* unsupported 7-cation-layer Hf0.5Zr0.5O2 (100) slab cleaved from the monoclinic P21/c phase, alternating Hf/Zr atomic layers, clean surfaces: r2SCAN+rVV10 (remark: not checked against measurements) specific surface energy (mean of both faces) 2.29 J m-2, energy with respect to the bulk monoclinic (P21/c) phase 559.5 meV per cation, absolute vacuum-level difference between the two surfaces 0.22 eV
* a free-standing (001) film of 8 cation layers cut from polar orthorhombic (Pca21) HfO2, polar axis c, with 1 × (OH⁻ added on the positive face and H⁺ added on the negative face) per 26 Å² cell: one-shot HSE06 on r2SCAN+rVV10 orbitals and geometries (remark: not checked against measurements) specific surface energy (mean of both faces, relative to the crystal and free H2O at 0 K) 1.29 J m-2, E_form from bulk monoclinic P21/c and free molecular H2O at 0 K 335.2 meV per cation, E_rel of the parent crystal (reference: bulk monoclinic P21/c) 71.9 meV per cation
* freestanding ZrO2 membrane with (101) faces and 8 cation layers, derived from the tetragonal P42/nmc polymorph, 4 adsorbed H2O per face per 45 Å² surface unit cell, indices based on a 3.6 × 3.6 × 5.2 Å unit cell: r2SCAN+rVV10 (remark: this method missed its lab check) specific surface energy (mean of both faces, relative to the crystal and free H2O at 0 K) -0.29 J m-2, ΔE per adsorbed H2O with respect to the clean film (negative when adsorption is favored) -1.245 eV